## CH3N(C)CH2CO on Ni(111)
rev-vdW-DF2 results
d(C_ads–Ni_surf), shortest: 1.80 Å
d(O_ads–Ni_surf), shortest: 1.95 Å
max. C-N bond length (adsorbate): 1.46 Å
internal C-C bond length of the adsorbate: 1.53 Å
adsorbate C–O bond length: 1.28 Å

## CO on clean NiAl(110), molecular adsorption, coverage 1.08 nm⁻²
rev-vdW-DF2 results
length of the shortest adsorbate-to-surface C-Ni bond: 1.77 Å

## CH3N(CH)CHCHN(CH2)CH2/δ-Ni2Si(100) (Ni-terminated, axes b < a < c)
rev-vdW-DF2 results
d(C_ads–Ni_surf), shortest: 1.86 Å
max. C-N bond length (adsorbate): 1.47 Å
internal C-C bond length of the adsorbate: 1.42 Å